First-principles data

With r²SCAN, we obtain for ZrCoGa in P-62m (remark: the magnetic order is undecided) a largest local moment of 0.98 Bohr magnetons, a volume magnetization μ_0M of 0.07 T, a modulus of the electron spin polarization P(E_F) of 6 % and an energy advantage of parallel spin alignment over the best alternative arrangement of -27 meV per magnetic atom.

Calculations on Mg2ZnS3 in Cc with strained cells' stresses (r2SCAN+rVV10) yield a longitudinal (P-wave) modulus fed into AMSET of 99 GPa.

Calculations on the tetragonal Ni3RhAl4 (104) surface in P4/mmm (spin-paired calculation) with r²SCAN yield a γ_surf of 1.80 J/m^2.

With GGA-PBEsol, we obtain for tetragonal BaLa2PtO5 in P4/mbm (temperature: 300) a largest eigenvalue of the κ_l tensor at 300 K (Peierls–Boltzmann equation, DFT-PBEsol) of 2.45 W/m·K, an average lattice thermal conductivity of the isotopically pure crystal at 300 K (BTE, PBEsol) of 2.37 W/m·K, a relative contribution of four-phonon processes to the scattering of heat-carrying modes at 300 K, from the Boltzmann transport equation with the PBEsol functional of 12.9 %, a phonon mean free path at 50% cumulative lattice thermal conductivity at 300 K (BTE, PBEsol) of 6.4 nm, a lattice thermal conductivity along the a axis at 300 K from the Boltzmann transport equation with the PBEsol functional of 2.32 W/m·K and a b-axis lattice thermal conductivity κ_lat at 300 K (PBEsol, phonon BTE) of 2.32 W/m·K.

With r2SCANh, we obtain for tetragonal MgBeSn2P4 in I-4 a high-frequency dielectric constant ε_∞ of 8.66, a min ω_opt(Γ) of 98 cm-1 and a highest zone-centre vibrational frequency including the LO shift of 539 cm-1.

With HSE06+D3, we obtain for rhombohedral ScSb3Te6 in R-3m a net magnetic moment μ of 0.00 μB per atom.

With r²SCAN, we obtain for hexagonal Sc3PtAl3Si2 in P-62m a bulk modulus K of 119 GPa.

Calculations on Ti3SiN2 in P63/mmc with GGA-PBEsol yield an E_form of -1.55 eV/atom.